Simulation summary

compound, space group, theory, "calculated smallest vertical gap relative to the band gap Eg, both from DD-RSH-CAM [eV]"
SrLaCuS3, Cmcm, DD-RSH-CAM with spin-orbit coupling, 0.28
KYP2O7, Cmcm, DD-RSH-CAM with spin-orbit coupling, 0.00
tetragonal KTl(CN)4, I41/a, DD-RSH-CAM with spin-orbit coupling, 0.00
monoclinic ZrO2, -, DD-RSH-CAM with spin-orbit coupling, 0.05
Ba5Ta4O15, P-3m1, DD-RSH-CAM with spin-orbit coupling, 0.01
triclinic LiMoS2, P-1, DD-RSH-CAM with spin-orbit coupling, 0.03
tetragonal Ag2BeSnS4, I-4, DD-RSH-CAM with spin-orbit coupling, 0.00
MgBeSn2P4, I-4, DD-RSH-CAM with spin-orbit coupling, 0.03
monoclinic InSb3Se6, P21/m, DD-RSH-CAM with spin-orbit coupling, 0.07
CdGeP2 chalcopyrite, -, DD-RSH-CAM with spin-orbit coupling, 0.00
orthorhombic AgZn2GaO4, Pmn21, DD-RSH-CAM with spin-orbit coupling, 0.03
Cs2AgVS4, Fddd, DD-RSH-CAM with spin-orbit coupling, 0.32